DFT results

GeO₈Si₃ (#5), antimony atom occupying a silicon lattice site (site 1 of 2), 1-in-12 replacement
functional: r2SCAN
lattice parameter a: 7.154 Å
b lattice parameter: 6.943 Å
unit-cell edge length c: 7.128 Å
average nearest-neighbor distance at the 4-coordinate dopant site: 1.955 Å
volume change per atom: 2.923 %

GdLiSe₂ (#166)
functional: r2SCAN
highest spin moment of any atom: 6.771 μB

GeO₂ (#194)
functional: HSE06
calculated E_g: 4.54 eV
experiment: GeO2 (rutile, P42/mnm): band gap 4.68 eV

Al₄SSe₂Te (#156), at a (0001) biaxial strain of +0.75%, indices referred to the ordered structure's axes
functional: r²SCAN+D3(BJ)
calculated largest gap near E_F: 1.149 eV
calculated energy gap between occupied and unoccupied states: 1.149 eV